DFT results

## Bi2Sb2Te3 (No. 166)
DFT-HSE06 results
computed VBM–CBM gap: 0.00 eV

## Tl2Zr2SnSe6 (thallium zirconium tin selenide) (No. 12)
DFT-HSE06 results
computed VBM–CBM gap: 1.48 eV

## NdPdScTe3 (neodymium palladium scandium telluride) (No. 11)
r2SCAN+rVV10 results
remark: 4f levels left out
computed VBM–CBM gap: 0.00 eV

## C14H30N4O10 (No. 2)
DFT-HSE06 results
computed VBM–CBM gap: 4.49 eV

## Ca2RhPt3Ge4 (calcium rhodium platinum germanide) (No. 115)
DFT-r2SCAN results
computed VBM–CBM gap: 0.00 eV

## GaTiSe3 (gallium titanium selenide) (No. 11)
DFT-HSE06 results
computed VBM–CBM gap: 0.87 eV

## GaZrF5 (P21/c)
DFT-HSE06 results
computed VBM–CBM gap: 4.33 eV

## SrLaAuTe3 (Pnma)
DFT-HSE06 results
computed VBM–CBM gap: 1.41 eV

## Br2Cl2K2Mn (No. 71)
DFT-HSE06 results
computed VBM–CBM gap: 4.66 eV

## double perovskite CaO6Sr2U
DFT-HSE06 results
computed VBM–CBM gap: 4.14 eV

## SrSn3Sb4 (strontium tin antimonide) (No. 62)
DFT-HSE06 results
computed VBM–CBM gap: 0.00 eV

## LuP2S6Tl (No. 4)
DFT-HSE06 results
computed VBM–CBM gap: 3.09 eV

## HfIr2Zn (P4/mmm)
DFT-r2SCAN results
computed VBM–CBM gap: 0.00 eV

## C5H5AgN2O2 (No. 14)
DFT-HSE06 results
computed VBM–CBM gap: 5.07 eV

## CsRbPbSe2 (C2/m)
r2SCAN+rVV10 results
computed VBM–CBM gap: 1.06 eV

## BrCsF2Pb (No. 63)
DFT-r2SCAN results
computed VBM–CBM gap: 4.04 eV

## C6H11NO4 (No. 5)
DFT-HSE06 results
computed VBM–CBM gap: 6.42 eV

## Cs3F8Te (No. 121)
DFT-r2SCAN results
computed VBM–CBM gap: 0.52 eV

## GeSn5Te7 (No. 12)
DFT-HSE06 results
computed VBM–CBM gap: 0.00 eV

## Ca-Pd-Sn compound Ca2Pd2Sn (No. 71)
DFT-HSE06 results
computed VBM–CBM gap: 0.00 eV

## CsMo6Te7 (cesium molybdenum telluride) (No. 148)
DFT-HSE06 results
computed VBM–CBM gap: 0.00 eV

## Zr-Ru compound Zr3Ru (No. 63)
DFT-r2SCAN results
computed VBM–CBM gap: 0.00 eV

## CsFeInF6 (C2)
DFT-HSE06 results
computed VBM–CBM gap: 2.82 eV

## Na2O7Si2Sn (No. 2)
DFT-HSE06 results
computed VBM–CBM gap: 5.63 eV